Computed values

Calculations on Al diffusion along the Σ19 (331)[1-10] symmetric tilt grain boundary in fcc Cu with r²SCAN (remark: this method missed its lab check) yield a segregation energy from its most stable site in bulk Cu (negative if bound) of -0.12 eV.